Computed values

At the r2SCAN with HSE06's shift level, amorphous Si55B31Mg14 oxynitride with 6% N (remark: a learned potential made the glass) shows a calculated Tauc gap of 6.559 eV and a real part of the refractive index at 633 nm of 1.516.

According to r2SCAN+rVV10, amorphous Ag23Sb23Se27Te27 (remark: a learned potential made the glass; this method failed its lab check; its conductivities tend to be low) has a harmonic Allen-Feldman heat conductivity at 300 K of 0.175 W m-1 K-1 and a D_th at 300 K of 0.125 mm²/s.

According to r2SCAN+rVV10, silicon-selenium glass (35 at.% Si and 65 at.% Se) (remark: a learned potential made the glass) has a phonon heat capacity C_v(500 K) in the harmonic approximation of 0.389 kJ/(kg K) and a phonon heat capacity C_v(600 K) in the harmonic approximation of 0.395 kJ/(kg K).

At the r2SCAN+rVV10 level, (Zr0.77Ti0.23)O2 glass (remark: a learned potential made the glass; this method failed its lab check; its conductivities tend to be low) shows an Allen-Feldman thermal conductivity at 600 K of 1.29 W m-1 K-1.